Computed values

Bi3 Cd2 Sr2 [C2/m] by r2SCAN+rVV10 -> calculated band gap 0.00 eV
trirutile NiTa2O6 by HSE -> calculated least direct gap 4.51 eV, calculated band gap with spin-orbit coupling 4.41 eV
Nd2 S3 [Pnma] by r²SCAN -> volume 23.9 Å³/atom
Zr6CuO [P-1], (1-12) surface by r2SCAN+rVV10 -> work function 3.69 eV
Al4 Bi2 O9 [Pbam] by HSE -> complexity factor of the electrons in HSE06 1.1, electron mass in HSE06, in the lightest direction 0.52 mₑ, electron mass in HSE06, in the heaviest direction 1.32 mₑ, least vertical distance from the electrons' band to the next, near its edge, in HSE06 0.56 eV, assured complexity factor of the electrons in HSE06 1.1, assured density-of-states mass of the electrons in HSE06 0.69 mₑ
Ge1 S2 Sc4 (130) [Cmcm] by r²SCAN -> work function 3.46 eV
Pd5 Te6 (131) [C2/m] by r²SCAN -> work function 4.81 eV
Cu1 Sb3 Ti5 (11-20) [P63/mcm] by r2SCAN+rVV10 -> surface energy 1.70 J/m2